First-principles data

- a-HfO2 on a-In3GaZn2O8, Zn atom (bonded to 4 O at 1.90 to 2.12 Å; 2.1 Å from the defect's centre; 5.5 Å into the amorphous In3GaZn2O8 from the interface) at an O vacancy (charge +2; 4.0 Å into the amorphous In3GaZn2O8 from the interface) in a stack: hybrid DFT (HSE06) (remark: one small model of the interface; atoms move off their sites; the defect has rebonded away from its first site) IAO atomic charge of zinc in the electronic ground state 1.51 e